Computed values

Q: What does r2SCAN+U give for ULuO4 (space group R-3m)?
A: The electron band mass is 9.50 m0.